Simulation summary

Crystal, Space group, Method, Remark, Result
LiMgRh3Zn intermetallic, P-6, PBE, -, total magnetic moment per atom 0.00 μB per atom
YCCl, C2/m, PBE, -, total magnetic moment per atom 0.00 μB per atom
sodium lithium niobium oxide Na2LiNb3O9, P3c1, r²SCAN, without LO-TO splitting, top zone-centre optical mode 912 cm^-1
rubidium magnesium antimonide RbMg2Sb2, I4/mmm, r²SCAN, -, minimum plasma energy over polarizations 1.96 eV; flat-surface solar absorptance 70 %; plasmonic FOM (−Re ε/Im ε) at 555 nm 0.00; 555 nm reflectivity 26 %; visible light transmittance of a film 10 nm thick 62 %; polarization-dependent reflectance difference (555 nm) 6 points
NO2H4F5, I-4, HSE06, -, theoretical band gap 6.07 eV
LaAg2Al3 intermetallic, P6/mmm, PBE, -, cell volume per atom 20.2 A^3/atom
Sr2NH, R-3m, the Bethe-Salpeter equation (on r²SCAN's bands), -, "Bethe-Salpeter binding energy Eb of the first singlet exciton 0.438 eV; splitting between the lowest singlet and the lowest bright exciton 0.000 meV; total oscillator strength density of the lowest-lying bright exciton 0.26 per nm³; oscillator strength f of the lowest-energy bright exciton, maximized over light polarization 0.4 per nm³; singlet–triplet energy gap ΔEST 187.5 meV"
HfBBr, R3m, "r²SCAN+rVV10, from the optical spectrum", -, free-carrier plasma frequency ωp 2.18 eV